DFT results

crystal & space group & system & method & result \\
\hline
(11-20) YScInN3 surface & P3m1 & 10.1 Å film & PBEsol & calculated smallest direct gap 0.965 eV \\
(11-20) palladium ditelluride surface & P-3m1 & 8.1 Å film & PET-OMAD-S (machine-learned potential) & surface energy 0.73 J/m2 \\